Computed values

Calculations on CsTlBr$_{3}$ (Pm$\bar{3}$m) (+3% uniaxial strain parallel to [110]) with PBE+D4 yield a volume of 40.0 Å³ per atom.
With DFT (LDA), we obtain for CdCl2-type NiI$_{2}$ a volume of 25.0 Å³ per atom.